Calculated properties

HSE06 with spin–orbit coupling run on Si0.90625Ge0.09375/Si0.71875Ge0.28125 on Si(110) finished: conduction band offset of Si0.71875Ge0.28125 with respect to Si0.90625Ge0.09375 = 0.0397 eV, valence band offset of Si0.90625Ge0.09375 with respect to Si0.71875Ge0.28125 = -0.203 eV, theoretical Eg(Si0.90625Ge0.09375) = 1.04 eV, theoretical Eg(Si0.71875Ge0.28125) = 0.876 eV
r²SCAN+rVV10 with HSE06 band edges run on Hf3AlN(021) deposited on NaBr(100) (remark: this method failed a lab check: a barrier's change between two metals on one substrate) finished: Ec − EF at the interface = 0.859 eV, EF − Ev at the interface = 4.48 eV
r²SCAN+rVV10 run on CaTi2O4(001) on Ba2OTe(001) finished: shortest interatomic distance across the interface = 2.57 Å, dipole potential step across the interface = 0.624 eV
r²SCAN+rVV10 with HSE06 band edges run on Fm-3m Ba2MgWO6(111) on R-3m Ba3As2O8(0001) finished: valence band offset of Ba2MgWO6 with respect to Ba3As2O8 = 1.35 eV, conduction band offset of Ba2MgWO6 with respect to Ba3As2O8 = -0.631 eV
r²SCAN+rVV10 run on intermetallic NaNi4Zn8 in I4/mmm finished: Wad on Mg(0001) (r²SCAN+rVV10) = 2.19 J m⁻²
r²SCAN with HSE06 band edges run on Ti3Fe electrode on a-HfO2 (remark: a learned potential made the glass; doubtful) finished: EF − Ev at the interface = 4.35 eV
r²SCAN+rVV10 run on Zr3Al3C5(0001) on LaTe(100) finished: work of separation per unit area = 1.56 J m⁻², shortest interatomic distance across the interface = 2.55 Å, contact potential = 1.67 eV
r²SCAN+rVV10 run on PtSTe on PtTe2 finished: adhesion energy = 14.8 meV/Å², van der Waals gap = 3.76 Å, interlayer dipole step = -0.118 eV
r²SCAN+rVV10 with HSE06 band edges run on Cs2PtC2(10-10) grown on Cu2SiSe3(010) finished: valence band offset of Cs2PtC2 with respect to Cu2SiSe3 = 1.28 eV, conduction band offset of Cs2PtC2 with respect to Cu2SiSe3 = 1.38 eV
r²SCAN+rVV10 with HSE06 band edges run on CuInS2(101) grown on RuAs2(001) finished: valence band offset of CuInS2 with respect to RuAs2 = -0.273 eV, conduction band offset of CuInS2 with respect to RuAs2 = -0.0827 eV
r²SCAN+rVV10 run on Pt(100) on Ba2OTe(001) finished: shortest interatomic distance across the interface = 2.65 Å, dipole potential step across the interface = 3.64 eV
r2SCAN meta-GGA run on intermetallic SrAu2Al2 in I4/mmm, (114)-oriented surface finished: work function Φ = 3.45 eV
r²SCAN+rVV10 run on Fm-3m NiSi2(110) on Fd-3m HfW2(110) finished: work of separation per unit area = 4.41 J m⁻², shortest interatomic distance across the interface = 2.45 Å, contact potential = 0.524 eV
r²SCAN+rVV10 run on ZrSi2(001) on Li2PdO2(001) finished: shortest interatomic distance across the interface = 1.83 Å, dipole potential step across the interface = 1.69 eV
r²SCAN+rVV10 run on Ni(111) bonded to WO3(010) (remark: this method failed a lab check: a work of adhesion's change between two substrates) finished: interface separation energy = 0.930 J m⁻², work of adhesion (capped at twice the metal surface energy) = 0.932 J m⁻², Young–Dupré contact angle = 129 °
r2SCAN meta-GGA run on Sc3Ir electrode on a-HfO2 (remark: a learned potential made the glass; this method failed a lab check: effective work function on HfO₂) finished: effective work function of the metal on the dielectric = 3.38 eV
r²SCAN with HSE06 band edges run on interface between Ti5Si3 and CdZnTe2(110) (remark: this method failed a lab check: a barrier's change between two contacts on one III–V crystal; this method failed a lab check: a barrier's change between two nitrides or other such compounds on Si or Ge) finished: Ec − EF at the interface = 0.530 eV, EF − Ev at the interface = 0.946 eV
r²SCAN+rVV10 with HSE06 band edges run on GaAs(111)B grown on ZrSe2(0001) finished: valence band offset of GaAs with respect to ZrSe2 = 0.566 eV, conduction band offset of GaAs with respect to ZrSe2 = 1.03 eV
r²SCAN+rVV10 with HSE06 band edges run on MgTiO3(0001) grown on ZnTe(111)A, coincidence cell 3 finished: valence band offset of MgTiO3 with respect to ZnTe = -3.69 eV, conduction band offset of MgTiO3 with respect to ZnTe = -0.455 eV
r2SCAN meta-GGA run on perovskite strontium hafnium sulfide finished: volume per atom = 23.3 Å³/atom
r²SCAN+rVV10 run on C2/m Ni3Sn4(001) on Pn-3m SiC2N4(110) (remark: this method failed a lab check: work of separation) finished: work of separation per unit area = 0.406 J m⁻²
r²SCAN+rVV10 run on Li2CN2(101) on MgCN2(01-12) finished: work of separation per unit area = 0.587 J m⁻², shortest interatomic distance across the interface = 1.97 Å, dipole potential step across the interface = -0.887 eV
r²SCAN+rVV10 run on ScB2(10-11) on AlAs(110) (remark: this method failed a lab check: work of separation) finished: work of separation per unit area = 1.69 J m⁻²
r²SCAN+rVV10 with HSE06 band edges run on R3m MoS2(0001) on R3m InSe(0001) finished: valence band offset of MoS2 with respect to InSe = 0.177 eV, conduction band offset of MoS2 with respect to InSe = 0.464 eV
r²SCAN+rVV10 run on cubic GaN(110) on VFeSb(110) finished: work of separation per unit area = 2.13 J m⁻², shortest interatomic distance across the interface = 1.97 Å, dipole potential step across the interface = 0.299 eV
r²SCAN+rVV10 run on In(110) on Y2C3(110) finished: work of separation per unit area = 1.77 J m⁻², shortest interatomic distance across the interface = 2.38 Å, contact potential = 0.973 eV
r²SCAN+rVV10 with HSE06 band edges run on Cu(001) bonded to PbWO4(101) finished: Ec − EF at the interface = 1.78 eV
r²SCAN with HSE06 band edges run on interface between La and GaAs(001) (remark: this method failed a lab check: a barrier's change between two contacts on one III–V crystal; this method failed a lab check: a barrier's change between two nitrides or other such compounds on Si or Ge) finished: Ec − EF at the interface = 0.418 eV, EF − Ev at the interface = 0.807 eV
r²SCAN+rVV10 run on Ta2C(0001) on Zr2Si(211), coincidence cell 2 finished: work of separation per unit area = 4.47 J m⁻², shortest interatomic distance across the interface = 2.55 Å, contact potential = 0.992 eV
r²SCAN+rVV10 run on Pt5Se4(001) on Nb3S4(10-10) finished: work of separation per unit area = 1.57 J m⁻², shortest interatomic distance across the interface = 2.36 Å, contact potential = 1.81 eV
r²SCAN+rVV10 run on hexagonal CdS(11-20) on Ba4Sb2O(101) finished: work of separation per unit area = 0.901 J m⁻², shortest interatomic distance across the interface = 2.16 Å, dipole potential step across the interface = 2.28 eV
r²SCAN+rVV10 run on TiS2/1L SnSe junction finished: unrelaxed work of adhesion = 0.405 J m⁻², equilibrium interlayer distance deq = 3.06 Å, contact work function = 5.91 eV, sheet-induced vacuum level shift = -1.04 eV